First-principles data

1. Zr2NiIr3Si4 [P-4m2]: r²SCAN (remark: metallic, and in good metals electrons carry most of the heat) B/G 3.42, compressional wave velocity 5.36 km/s, transverse sound velocity 2.46 km/s, vm 2.77 km/s, characteristic Debye temperature Θ 332 K, theoretical minimum κL 0.93 W/m·K